formula  symmetry  theory  mean distance from Hf to its 12 nearest neighbours [Å]
Sc9HfZr2 intermetallic  Immm, no. 71  r²SCAN  3.232